Crystal	Method	Interface energy [J/m²]
ScPd3 on 6H-SiC(0001)	r²SCAN	1.36
interface between YRh₅ and diamond(001)	r²SCAN	3.20
interface between ZrSi₂ and Ge(110)	r²SCAN	0.46
interface between ZrOs and H-terminated diamond(111)	r²SCAN	1.06
interface between K and Ga₂AsP(110)	r²SCAN	-0.11
Hf3Rh5 on 4H-SiC(000-1)	r²SCAN	1.39
IrSi on Si(110), with segregated Zn	r²SCAN	0.99
α-FeSi2 on GaP(110)	r²SCAN	1.87
Sr5Si3 on SiGe(110)	r²SCAN	0.43
interface between HfCo₂ and 3C-SiC(001)	r²SCAN	1.72
interface between Ni₃Sn₄ and c-BN(001)	r²SCAN	4.67
interface between TiNi and InGaP₂(001)	r²SCAN	-0.44
interface between TiC and β-Ga₂O₃(2̄01)	r²SCAN	-0.11
LaPt2 on GaAs(001)	r²SCAN	0.04
interface between WB and diamond(001)	r²SCAN	5.06
interface between Cu and CdZnTe₂(001)	r²SCAN	1.02
interface between IrTe₂ and AlGaN₂(0001̄)	r²SCAN	2.12
interface between Ca and CdZnTe₂(110)	r²SCAN	-3.11
YPd3 on Si(110)	r²SCAN	-0.18
WN on diamond(001)	r²SCAN	1.44
interface between Ti₅Te₄ and F-terminated diamond(110)	r²SCAN	-4.20
TaGe2 on ZnTe(110)	r²SCAN	1.30
interface between Zr₃Si₂ and Si(001), with Mo segregated at the interface	r²SCAN	0.65
interface between V₃B₂ and BAs(001)	r²SCAN	2.52